Simulation summary

Li7Mn2O6F3 (P-31m, #162)
functional: r2SCAN+U
D_calc: 3.53 g cm⁻³
decomposition energy (negative if stable): 1 meV per atom

CaTc2Si2 (I4/mmm, #139)
functional: r2SCAN
D_calc: 5.58 g cm⁻³
cohesive energy Ec: 5.28 eV atom⁻¹
DOS at EF: 0.488 per eV per atom

Y3SbTe3 (Pm-3m, #221)
functional: r2SCAN+rVV10
D_calc: 5.57 g cm⁻³
cohesive energy Ec: 4.85 eV atom⁻¹
DOS at EF: 0.054 per eV per atom

Rh3PbB2 (P6/mmm, #191)
functional: r2SCAN+rVV10
D_calc: 11.16 g cm⁻³
decomposition energy (negative if stable): 156 meV per atom
cohesive energy Ec: 5.72 eV atom⁻¹
DOS at EF: 0.46 per eV per atom